DFT results

When rhombohedral YZrN2 in R-3m is calculated with r2SCAN, the magnetic moment is 0.00 μB/atom.

We ran HSE06 on PdW8O23 in P1 and found that its magnetic moment is 0.00 μB/atom.

We ran r²SCAN+rVV10 on SrSnAs2 in C2/c and found that its magnetic moment is 0.00 μB/atom.

We ran r²SCAN+U on cubic Mn3V2O8 in P4_332 and found that its magnetic moment is 0.00 μB/atom.

We ran r²SCAN+U on monoclinic CuMoO4 in C2/c and found that its magnetic moment is 0.00 μB/atom.

We ran r2SCAN on tetragonal RbMnCoAs2 in I-4m2 (remark: the magnetic order is undecided) and found that its magnetic moment is 0.22 μB/atom.

When cubic Sc7TiAs8 in Fm-3m is calculated with r2SCAN, the magnetic moment is 0.00 μB/atom.

When monoclinic LuHf2O5I in P2_1/c is calculated with r2SCAN, the magnetic moment is 0.00 μB/atom.

When monoclinic Si2O3S2 in C2/c is calculated with r2SCAN, the magnetic moment is 0.00 μB/atom.

We ran r²SCAN+U on tetragonal Mg6NiFeO8 in P4/mmm and found that its magnetic moment is 0.00 μB/atom.

We ran LAK on Be2GaSi2N5 in Cc and found that its magnetic moment is 0.00 μB/atom.

When orthorhombic Zn5In4As4Te5 in Cmc2_1 is calculated with r²SCAN+rVV10, the magnetic moment is 0.00 μB/atom.